First-principles data

Crystal  Symmetry  System  Functional  Remark  Result  expt.
Cu3Ag  No. 187  -  WC  -  Debye temperature from elastic wave velocities 309.9 K  -
CsZnTlF4  No. 107  under uniaxial strain of +3% in the [001] direction  optB88-vdW  -  strain-induced change in total energy 2.006 meV atom⁻¹; uniaxial stress (tension positive) 1.168 GPa  -
V2Al3Zn3  No. 21  -  AM05  doubtful: it includes the strain energy of another functional's geometry  mixing energy relative to VAl3 and VZn3 in the I4/mmm structure -1.485 meV atom⁻¹  -
Cd6Se5Te  No. 156  -  Stillinger-Weber (force field)  -  average volume per atom 28.7 Å³/atom  -
HfNbWAl9  No. 42  -  HSEsol  -  average volume per atom 15.5 Å³/atom  -
YCdIn2  C2/m  -  GGA-PBEsol  -  N(E) within ~0.4 eV of E_F 0.371 states/eV per atom; maximum zone-centre vibrational frequency of the computational cell 176.3 cm^-1  -
MnZn3Se4  No. 111  -  MACE-MPA-0 (machine-learned potential)  -  incompressibility 55 GPa  -
tungsten(VI) dichloride dioxide  No. 26  -  rVV10  -  formation enthalpy -1.78 eV atom⁻¹  WO2Cl2 (phase not stated): formation enthalpy = -187.2 kcal/mol
Cs2K2SSe  R3m  -  PET-OMAD-S (machine-learned potential)  -  mixing energy relative to Cs4SSe and K4SSe in the R-3m structure 31.65 meV atom⁻¹  -
BaIn2  No. 74  -  DFT-LDA  -  average volume per atom 30.1 Å³/atom  -
KNbS3  No. 38  -  HSE  -  calculated smallest direct gap 1.589 eV  -
zinc-blende InP  F-43m  +3.6% shear strain between [110] and [001]  WC  -  calculated smallest direct gap 0.413 eV  unstrained InP (F-43m): band gap = 1.35 eV (300 K)
Sc3In4Si2  P-62m  -  DFT-LDA  -  N(E) within ~0.2 eV of E_F 0.513 states/eV per atom  -
AlBP2  No. 160  under 4 GPa  WC  -  calculated band gap 0.21 eV  -
Mg2LaYNi4Ga4  No. 12  -  GGA-PBEsol  -  N(E) within ~0.4 eV of E_F 0.634 states/eV per atom; Voigt–Reuss–Hill shear modulus 34.61 GPa; Young's modulus E in the Hill approximation 92.51 GPa; maximum zone-centre vibrational frequency of the computational cell 311.2 cm^-1; mixing energy relative to MgLaNi2Ga2 and MgYNi2Ga2 in the P-3m1 structure 6.400 meV atom⁻¹; Voigt-Reuss-Hill Poisson ratio ν_VRH 0.336  -
NbRhIr2  No. 123  -  DFT-LDA  -  product of resistivity and electron mean free path in the ab plane 10.54 10⁻¹⁶ Ω m²; ρλ along the c-axis 11.83 10⁻¹⁶ Ω m²  -
Na2TlInBr4  P2/m  -  HSE  without LO-TO splitting  highest Γ-point phonon frequency 142 cm^-1  -
Sr2ZrSnO6  No. 12  -  rigid-ion Morse (force field)  without LO-TO splitting  highest Γ-point phonon frequency 899 cm^-1  -
La2TeH4  R-3m  -  AM05  -  electron effective mass 0.70 m_0  -
Ni6Zn2N  Fm-3m  -  r²SCAN+rVV10  -  calculated band gap 0.00 eV  -
SrSnS2  Pmc21  -  rVV10  -  average volume per atom 27.1 Å³/atom  -
Au3Sn4  C2/m  -  GGA-PBEsol  -  lattice constant a 7.848 angstrom; unit-cell parameter b 4.519 angstrom; c-axis lattice parameter 9.647 angstrom; ρ_calc 10.74 g/cm³; average nearest-neighbor distance ⟨d_NN⟩ 2.796 angstrom; cell angle beta (conventional cell) 105.6 °  -
ordered Ca0.8Ba0.2Te  No. 139  -  PET-OMAD-S (machine-learned potential)  -  elastic tensor component C44 15.34 GPa; Voigt-Reuss-Hill Poisson ratio ν_VRH 0.249; longitudinal sound velocity v_l (polycrystalline) 3.805 km/s; transverse acoustic velocity v_T in polycrystalline form 2.200 km/s; Debye temperature from elastic wave velocities 225.2 K  -
LuMnNiGe2  No. 119  -  r²SCAN  doubtful  maximum zone-centre vibrational frequency of the computational cell 303.4 cm^-1; mixing energy relative to LuMn2Ge2 and LuNi2Ge2 in the I4/mmm structure -7.685 meV atom⁻¹  -